DFT results

Calculations on FeHfRuZr (space group F-43m, no. 216) with r2SCAN meta-GGA yield an interband ε2 at 0.5 eV of 45, an interband ε2 at 0.75 eV of 47, an interband ε2 at 1 eV of 34, an interband ε2 at 1.25 eV of 28, an interband ε2 at 1.5 eV of 23 and an interband ε2 at 2 eV of 20.

Calculations on AlC2SiTa4 (space group P-6m2, no. 187) with r2SCAN meta-GGA yield an interband ε2 at 0.5 eV of 43, an interband ε2 at 0.75 eV of 43, an interband ε2 at 1 eV of 34, an interband ε2 at 1.25 eV of 26, an interband ε2 at 1.5 eV of 22 and an interband ε2 at 2 eV of 23.

With r2SCAN+rVV10, we obtain for La2OYZr (space group P4/mmm, no. 123) an interband ε2 at 0.5 eV of 59, an interband ε2 at 0.75 eV of 60, an interband ε2 at 1 eV of 43, an interband ε2 at 1.25 eV of 41, an interband ε2 at 1.5 eV of 32 and an interband ε2 at 2 eV of 18.

Calculations on Ge3NiY2 (space group Pmm2, no. 25) with r2SCAN meta-GGA yield an interband ε2 at 3 eV of 15 and an interband ε2 at 5 eV of 9.9.